Formula, Symmetry, Case, Theory, Result, measured
PdP3, Im-3, compare: mixture, LDA against the same mixture, energy in LDA above the mixture of its competing phases 17 meV per atom, -
zinc-blende GaP, F-43m, -, "r2SCAN, on the structure from r2SCAN, of the electrons alone, at long wavelengths", refractive index in r2SCAN 3.060; birefringence in r2SCAN 0.000, "refractive index = 3.45 (zincblende, 298 K)"
Bi3PtRhSb, C2/m, -, DFT-r2SCAN, density 11.44 g/cm³; energy above competing phases 111 meV/atom; cohesive energy 3.63 eV/atom; states at Fermi level 0.52 per eV per atom, -
ordered Cs0.2K0.8Br, P4/nmm, -, r2SCAN+rVV10, formation energy -1.97 eV/atom, -